| crystal | symmetry | system | theory | remark | axial ⁹¹Zr hyperfine coupling b (A∥ = a + 2b) [MHz] |
|---|---|---|---|---|---|
| HfZrO4 | Pc | N on O's site next to W on Hf's site, polar orthorhombic phase, Hf and Zr in alternate (001) planes, charge -1, spin 1, on the O site with 2 Hf and 2 Zr at a mean 2.19 Å, about C1 symmetry, nucleus: Zr with 6 O at 2.07 to 2.27 Å and 1 N at 2.09 Å, 3.4 Å from the atom with the most spin | DD-PBE0 on HSE06 geometries | hardly checked against measurements for such a metal; the isotropic part lacks core polarization | 0.44 |
| alpha-alumina | R-3c, rhombohedral | Zn_Al–Zr_Al complex, charge +1, spin 1/2, about C1 symmetry, nucleus: Zr with 6 O at 1.96 to 2.19 Å, part of the defect, 4.28 Å from the atom with the most spin | HSE06 | the isotropic part lacks core polarization | -0.30 |
| monoclinic zirconia | P21/c, monoclinic | point defect Zn_Zr, charge -1, spin 1/2, about C1 symmetry, nucleus: Zr with 7 O at 2.02 to 2.33 Å, 4.67 Å from the atom with the most spin | r²SCAN on HSE06 geometries | this charge is never the stable one; the isotropic part lacks core polarization; in a test radical the isotropic part was over 25% off the all-electron value | -1.43 |
| alpha-quartz silica | P3221, trigonal | Al_Si–Zr_Si complex, charge 0, spin 1/2, about C1 symmetry, nucleus: Zr with 4 O at 1.90 to 2.03 Å, part of the defect, 2.03 Å from the atom with the most spin | HSE06 | HSE06, which gave the structure, may spread the hole too far; the isotropic part lacks core polarization | -5.89 |
| hexagonal lanthanum oxide | P-3m1, trigonal | Al_La–Zr_La complex, charge 0, spin 1/2, about Cs symmetry, nucleus: Zr with 5 O at 2.05 to 2.34 Å and 1 Al at 3.12 Å, part of the defect and with the most spin | DD-PBE0 on HSE06 geometries | hardly checked against measurements for such a metal; this charge is never the stable one; the orbital term is left out, and may be large; the isotropic part lacks core polarization | -4.94 |
| ZrSiO4 | I41/amd | P on Si's site next to a vacancy of Zr, charge 0, spin 1/2, about C1 symmetry, nucleus: Zr with 8 O at 1.97 to 2.38 Å, 2.38 Å from the atom with the most spin | PBEsol on HSE06 geometries | this charge is never the stable one; the isotropic part lacks core polarization | 0.43 |
| cubic yttrium oxide | - | Ca_Y–Zr_Y complex, charge -1, spin 1/2, on the Y site with 6 O at a mean 2.28 Å and the Y site with 6 O at a mean 2.28 Å, about C1 symmetry, nucleus: Zr with 6 O at 2.14 to 2.29 Å, part of the defect and with the most spin | HSE06 | hardly checked against measurements for such a metal; the isotropic part lacks core polarization | -9.61 |
| HfO2 | Pca21 | Ti on Hf's site next to Zr on Hf's site, charge -1, spin 1/2, about C1 symmetry, nucleus: Zr with 7 O at 2.04 to 2.30 Å, part of the defect, 3.73 Å from the atom with the most spin | PBEsol on HSE06 geometries | hardly checked against measurements for such a metal; the electron may be partly the host's own; the isotropic part lacks core polarization | -0.53 |
| AlN (aluminum nitride) | - | Sc_Al–Zr_Al complex, charge -1, spin 1, about Cs symmetry, nucleus: Zr with 5 N at 2.09 to 2.71 Å, part of the defect and with the most spin | HSE06 | hardly checked against measurements for such a metal; the orbital term is left out, and may be large; the isotropic part lacks core polarization | -6.87 |